DFT results

When Au3Bi2PtSn2 (P3m1, No. 156) is calculated with DFT-PBE, the cell length a is 4.464 Å, the lattice constant c is 11.39 Å, the calculated density is 12.18 g/cc, the nearest-neighbor distance averaged over all atoms is 2.843 Å, the minimum first-shell distance around Bi is 2.890 Å and the longest Bi bond length in the first coordination shell is 3.019 Å. We ran rev-vdW-DF2 on Bi2MnSe2Te2 (R3m, No. 160) (biaxially strained by -1% in the (0001) plane) and found that its cell length a is 4.153 Å, its lattice constant c is 40.00 Å, its calculated density is 7.388 g/cc, its nearest-neighbor distance averaged over all atoms is 2.877 Å, its minimum first-shell distance around Te is 2.904 Å and its longest Te bond length in the first coordination shell is 3.243 Å.